DFT results

With r2SCAN+rVV10, we obtain for a wurtzite-structured Al$_{0.86}$B$_{0.14}$N(0001) thin film with nitrogen-terminated WN(0001) top and bottom electrodes shorted together (8 cation planes thick, ordered alloy with zigzag chains of the rarer cation, NiAs-type WN strained to fit the film, abrupt single-domain model, at the interface that the polarization points away from) (remark: not checked against measurements; the electrode is strained by up to 5.5%; an electrode reconstructed) an interfacial Al–W contact density (Al in the film, W in the electrode) of 3.6 per nm², a length of the shortest contact between aluminum in the film and tungsten in the electrode of 3.37 Å and an average length of interfacial contacts between Al atoms of the film and W atoms of the electrode of 3.38 Å.